{"formula": "In and Lu co-doped wurtzite AlN (8.33% and 8.33% of cation sites, respectively)", "case": "stress-free, Al40In4Lu4N48 SQS supercell, one configuration", "xc": "r²SCAN", "static permittivity perpendicular to c (at fixed strain)": 8.54, "static permittivity along c (at fixed strain)": 10.21}
{"formula": "wurtzite ZnO with 16.7% Sr on the cation sublattice", "case": "stress-free, Zn40Sr8O48 SQS supercell, one configuration", "xc": "PBEsol", "remark": "not checked against measurements", "static permittivity perpendicular to c (at fixed strain)": 9.94, "static permittivity along c (at fixed strain)": 11.22}
{"formula": "Mg and Hf co-doped wurtzite AlN (8.33% and 8.33% of cation sites, respectively)", "case": "stress-free, Al40Mg4Hf4N48 SQS supercell, one configuration", "xc": "r²SCAN+rVV10", "static permittivity perpendicular to c (at fixed strain)": 8.32, "static permittivity along c (at fixed strain)": 10.76}
{"formula": "wurtzite Al0.67Sc0.33N alloyed with Si at 2.08% of the metal sites and C at 2.08% of the non-metal sites", "case": "stress-free, Al31Sc16SiCN47 SQS supercell, one configuration", "xc": "r²SCAN+rVV10", "static permittivity perpendicular to c (at fixed strain)": 9.53, "static permittivity along c (at fixed strain)": 13.39}
{"formula": "wurtzite Zn0.67Mg0.33O:La with 8.33% cation-site substitution and 4.17% of cation sites vacant for charge compensation", "case": "stress-free, Zn26Mg16La4O48 SQS supercell, one configuration", "xc": "HSE06", "remark": "not checked against measurements", "static permittivity perpendicular to c (at fixed strain)": 9.08, "static permittivity along c (at fixed strain)": 11.14}
{"formula": "wurtzite-structure AlN with an overall cation-site Sc fraction of 16.7% and the dopants filling adjacent cation layers along c in turn", "case": "fully relaxed Al40Sc8N48 supercell", "xc": "PBEsol", "static permittivity perpendicular to c (at fixed strain)": 9.31, "static permittivity along c (at fixed strain)": 10.80}
{"formula": "wurtzite GaN with Sc on 50% of the cation sites", "case": "(0001) film at -2% biaxial strain, one quasi-random Ga24Sc24N48 cell", "xc": "LDA", "remark": "not checked against measurements", "static permittivity perpendicular to c (at fixed strain)": 11.18, "static permittivity along c (at fixed strain)": 14.13}
{"formula": "wurtzite-phase AlN", "case": "(0001) growth plane, +2% biaxial strain", "xc": "r²SCAN", "remark": "not checked against measurements", "static permittivity perpendicular to c (at fixed strain)": 8.14, "static permittivity along c (at fixed strain)": 9.54}
{"formula": "wurtzite Ga0.75Sc0.25N with 8.33% Gd on the cation sublattice", "case": "stress-free, Ga32Sc12Gd4N48 SQS supercell, one configuration", "xc": "HSE06", "remark": "not checked against measurements", "static permittivity perpendicular to c (at fixed strain)": 10.63, "static permittivity along c (at fixed strain)": 13.54}
{"formula": "Sr and Sn co-doped wurtzite AlN (8.33% and 8.33% of cation sites, respectively)", "case": "stress-free, Al40Sr4Sn4N48 SQS supercell, one configuration", "xc": "LDA", "static permittivity perpendicular to c (at fixed strain)": 9.28, "static permittivity along c (at fixed strain)": 11.42}
{"formula": "Zn and Hf co-doped wurtzite Al0.75Sc0.25N (8.33% and 8.33% of cation sites, respectively)", "case": "stress-free, Al28Sc12Hf4Zn4N48 SQS supercell, one configuration", "xc": "HSE06", "static permittivity perpendicular to c (at fixed strain)": 9.61, "static permittivity along c (at fixed strain)": 13.77}
{"formula": "wurtzite AlN with La on 25% of the cation sites, with the dopants filling whole columns along c", "case": "stress-free, Al36La12N48 cell", "xc": "HSE06", "static permittivity perpendicular to c (at fixed strain)": 13.19, "static permittivity along c (at fixed strain)": 13.70}
{"formula": "wurtzite GaN:Si with 6.25% cation-site substitution and 2.08% of cation sites vacant for charge compensation", "case": "stress-free, Ga44Si3N48 SQS supercell, one configuration", "xc": "r²SCAN+rVV10", "remark": "not checked against measurements", "static permittivity perpendicular to c (at fixed strain)": 9.66, "static permittivity along c (at fixed strain)": 10.56}
{"formula": "Mg and Zr co-doped wurtzite GaN (8.33% and 8.33% of cation sites, respectively)", "case": "stress-free, Ga40Mg4Zr4N48 SQS supercell, one configuration", "xc": "r²SCAN+rVV10", "remark": "not checked against measurements", "static permittivity perpendicular to c (at fixed strain)": 10.15, "static permittivity along c (at fixed strain)": 12.31}
{"formula": "Zn and Si co-doped wurtzite GaN (4.17% and 4.17% of cation sites, respectively)", "case": "stress-free, Ga44Zn2Si2N48 SQS supercell, one configuration", "xc": "LDA", "remark": "not checked against measurements", "static permittivity perpendicular to c (at fixed strain)": 9.80, "static permittivity along c (at fixed strain)": 10.78}
{"formula": "wurtzite Al0.75Sc0.25N with 12.5% Zn on the cation sublattice compensated by V_N on 4.17% of N sites", "case": "stress-free, Al30Sc12Zn6N46 SQS supercell, one configuration", "xc": "HSE06", "static permittivity perpendicular to c (at fixed strain)": 9.32, "static permittivity along c (at fixed strain)": 13.28}
{"formula": "wurtzite GaN with Lu on 16.7% of the cation sites", "case": "stress-free, one quasi-random Ga40Lu8N48 cell", "xc": "PBEsol", "remark": "not checked against measurements", "static permittivity perpendicular to c (at fixed strain)": 10.64, "static permittivity along c (at fixed strain)": 12.34}
{"formula": "Sr and Ge co-doped wurtzite GaN (8.33% and 8.33% of cation sites, respectively)", "case": "stress-free, Ga40Sr4Ge4N48 SQS supercell, one configuration", "xc": "HSE06", "remark": "not checked against measurements", "static permittivity perpendicular to c (at fixed strain)": 10.07, "static permittivity along c (at fixed strain)": 11.35}
{"formula": "wurtzite-structure AlN with an overall cation-site La fraction of 16.7% and the dopants filling adjacent cation layers along c in turn", "case": "fully relaxed Al40La8N48 supercell", "xc": "HSE06", "static permittivity perpendicular to c (at fixed strain)": 11.71, "static permittivity along c (at fixed strain)": 12.32}
{"formula": "Mg and Hf co-doped wurtzite AlN (8.33% and 8.33% of cation sites, respectively)", "case": "(0001)-oriented film at +2% biaxial strain, single Al40Mg4Hf4N48 special quasirandom structure", "xc": "r²SCAN", "remark": "not checked against measurements", "static permittivity perpendicular to c (at fixed strain)": 8.69, "static permittivity along c (at fixed strain)": 11.52}
{"formula": "wurtzite GaN with 16.7% In on the cation sublattice", "case": "(0001)-oriented film at -1% biaxial strain, single Ga40In8N48 special quasirandom structure", "xc": "r²SCAN", "remark": "not checked against measurements", "static permittivity perpendicular to c (at fixed strain)": 9.88, "static permittivity along c (at fixed strain)": 11.16}
{"formula": "wurtzite Ga0.75Sc0.25N with 12.5% Y on the cation sublattice", "case": "stress-free, Ga30Sc12Y6N48 SQS supercell, one configuration", "xc": "LDA", "remark": "not checked against measurements", "static permittivity perpendicular to c (at fixed strain)": 11.47, "static permittivity along c (at fixed strain)": 15.69}
{"formula": "wurtzite GaN with 50% Gd on the cation sublattice", "case": "stress-free, Ga24Gd24N48 SQS supercell, one configuration", "xc": "PBEsol", "remark": "not checked against measurements", "static permittivity perpendicular to c (at fixed strain)": 13.92, "static permittivity along c (at fixed strain)": 18.19}
{"formula": "Sc-substituted wurtzite GaN (25% of all cation sites) with substitution limited to every second c-plane cation layer", "case": "fully relaxed Ga36Sc12N48 supercell", "xc": "HSE06", "remark": "not checked against measurements", "static permittivity perpendicular to c (at fixed strain)": 10.22, "static permittivity along c (at fixed strain)": 11.52}